DFT results

amorphous Ga-Zn-O with Ga:Zn = 1:5, O atom (bonded to 4 Zn; 2.89 Å from the defect) at an O vacancy (charge +2; the missing O was bonded to 2 Ga and 1 Zn; nearest metals Ga at 2.1 Å, Zn at 2.6 Å, Zn at 3.0 Å, Ga at 3.3 Å and Zn at 3.4 Å)
functional: DFT-r2SCAN
remark: not checked against measurements; a learned potential made the glass; without the cell's charged background, about 0.2 eV higher per unit of positive charge; with the core hole its sign may differ
O 1s BE shift (initial state only) vs. mean O BE of the defect-free film: 0.43 eV
initial-state contribution to the O 1s binding energy shift, referenced to the same atom with no defect present: 0.46 eV

amorphous In-Zn oxide (In:Zn = 5:1), O atom (bonded to 3 In and 1 Zn; 3.66 Å from the defect) at an O vacancy holding one H (charge +1; as H on metal; the missing O was bonded to 2 In and 2 Zn; nearest metals Zn at 1.9 Å, In at 2.2 Å, In at 2.3 Å, Zn at 2.7 Å and In at 3.8 Å)
functional: DFT-r2SCAN
remark: not checked against measurements; a learned potential made the glass; without the cell's charged background, about 0.2 eV higher per unit of positive charge; with the core hole its sign may differ
O 1s BE shift (initial state only) vs. mean O BE of the defect-free film: 0.09 eV
initial-state contribution to the O 1s binding energy shift, referenced to the same atom with no defect present: 0.06 eV